Simulation summary

Calculations on O vacancy close to the GaAs(110)/HfO2 interface (2.0 Å into the amorphous HfO2 from interface 1, the upper (110) face of GaAs against HfO2, at a site bonded to 3 Hf) with HSE (remark: one site in one model; this method missed its lab check) yield an isotropic Hf-177 hyperfine coupling of the atom with the most spin (charge state -1) of 0.8 MHz.